DFT results

Crystal & Case & Theory & Remark & Quadrupole coupling C_Q of ¹⁷O [MHz] & Field-gradient asymmetry η \\
\hline
underdense amorphous InGaZnO$_4$ of density 5.24 g/cm³ & O atom (of a hydroxyl; neighbours Ga at 1.89 Å (which has 4 O), Zn at 2.02 Å (4 O); H at 0.973 Å; 0.97 Å from the defect) at interstitial H (charge +1; as a hydroxyl; nearest metals Ga at 2.4 Å, Zn at 2.5 Å, Ga at 2.7 Å, Ga at 3.4 Å and Zn at 3.5 Å) & LAK on r2SCAN geometries & such values missed their lab check; a learned potential made the glass & -6.89 & 0.61 \\